{"formula": "MnGa6", "sg": "P21/m", "xc": "DFT-r2SCAN", "ΔE_f [eV atom⁻¹]": 0.0}
{"formula": "C7H2Br2FN", "sg": "P21/c, monoclinic", "xc": "r2SCAN+rVV10", "ΔE_f [eV atom⁻¹]": 0.0}
{"formula": "C12HNF10", "sg": "C2, monoclinic", "xc": "r2SCAN+rVV10", "ΔE_f [eV atom⁻¹]": -0.8}
{"formula": "LaNbRh2Sb2", "sg": "Pmn21, orthorhombic", "xc": "DFT-r2SCAN", "ΔE_f [eV atom⁻¹]": -0.9}
{"formula": "GaIr2Ta", "sg": "P4/mmm, tetragonal", "xc": "DFT-r2SCAN", "ΔE_f [eV atom⁻¹]": -0.6}
{"formula": "CsTl2BrF2", "sg": "P21/m", "xc": "r2SCAN+rVV10", "ΔE_f [eV atom⁻¹]": -1.9}
{"formula": "Cr3Na3S8Sn", "sg": "R-3m, rhombohedral", "xc": "DFT-r2SCAN", "ΔE_f [eV atom⁻¹]": -1.1}
{"formula": "AgBaCeSe3", "sg": "Cmcm, orthorhombic", "xc": "r2SCAN+rVV10", "ΔE_f [eV atom⁻¹]": -1.8}
{"formula": "Ag3LaZn2", "sg": "P6/mmm, hexagonal", "xc": "DFT-r2SCAN", "ΔE_f [eV atom⁻¹]": -0.2}
{"formula": "Co4GaLa4", "sg": "C2/m, monoclinic", "xc": "DFT-r2SCAN", "ΔE_f [eV atom⁻¹]": -0.1}
{"formula": "CaFeGe", "sg": "P4/nmm, tetragonal", "xc": "DFT-r2SCAN", "ΔE_f [eV atom⁻¹]": -0.4}
{"formula": "CH4N5Cl", "sg": "Cc, monoclinic", "xc": "r2SCAN+rVV10", "ΔE_f [eV atom⁻¹]": -0.1}
{"formula": "Ag2MnF5", "sg": "C2/c", "xc": "r2SCAN+U", "ΔE_f [eV atom⁻¹]": -2.0}
{"formula": "AgS2Ti", "sg": "R-3m, rhombohedral", "xc": "DFT-r2SCAN", "ΔE_f [eV atom⁻¹]": -1.1}
{"formula": "Ce2MnS6Sc", "sg": "R3, rhombohedral", "xc": "DFT-r2SCAN", "ΔE_f [eV atom⁻¹]": -1.9}
{"formula": "CuO3P", "sg": "C2/m, monoclinic", "xc": "DFT-r2SCAN", "ΔE_f [eV atom⁻¹]": -1.6}